Computed values

At the DFT (r2SCAN) level, a (110) slab of MgY2Sc (P4/mmm) (9.9 Å film) shows a density of states within about 0.2 eV of the Fermi energy of 1.554 states/eV per atom.

According to DFT (PBEsol), a (100) slab of CaAu2Si2 (I4/mmm) (8.6 Å film) has a density of states within about 0.2 eV of the Fermi energy of 0.332 states/eV per atom.

At the v2-sregTM level, a (11-20) slab of HfZrC (P3m1) (4.9 Å film) shows a density of states within about 0.2 eV of the Fermi energy of 1.053 states/eV per atom.

According to DFT (PBEsol), a (110) film of SrCaAg2 (about 11 Å thick, with Mg for the outermost Ca) (remark: doubtful) has a density of states within about 0.2 eV of the Fermi energy of 0.499 states/eV per atom.

According to DFT (LDA), ordered In0.5Ga0.5Bi (I-42d) has a density of states within about 0.2 eV of the Fermi energy of 0.097 states/eV per atom.

According to vdW-DF-cx, a (100) slab of AgAl3 (Pmmn) (5.8 Å film) has a density of states within about 0.2 eV of the Fermi energy of 0.301 states/eV per atom.

At the r2SCAN+rVV10 level, a (100) slab of W4Mn (I4/m) (3.4 Å film) shows a density of states within about 0.2 eV of the Fermi energy of 0.891 states/eV per atom, a near-E_F spin polarization of -38.25 % and a largest single-site spin moment (m_max) of 3.677 μ_B.

At the hybrid DFT (HSE06) level, the (11-20) surface of HfZrB4 (P6/mmm) (9.4 Å film) shows a density of states within about 0.2 eV of the Fermi energy of 0.335 states/eV per atom.